First-principles data

low-density amorphous structure of InGaZnO4 at 4.75 grams per cubic centimetre, Ga atom (bonded to 4 O; 3.59 Å from the defect) at an O vacancy holding two H (charge +2; as one H on metal and a hydroxyl; the missing O was bonded to 2 In, 1 Ga and 1 Zn; nearest metals Ga at 1.9 Å, In at 2.2 Å, In at 2.6 Å, Zn at 2.6 Å and Zn at 3.5 Å) by DFT-r2SCAN (remark: such values missed their lab check; a learned potential made the glass; the sign means little, as η is near 1) -> quadrupole coupling C_Q of ⁷¹Ga -19.7 MHz, field-gradient asymmetry η 0.93